Calculated properties

Task: estimate the r²SCAN+D3(BJ) result for GaAl4P4N (P1) (remark: doubtful: it includes the strain energy of another functional's geometry).
Answer: mixing energy relative to GaAl₄P₅ and GaAl₄N₅ in the I4̄ structure 95.52 meV/atom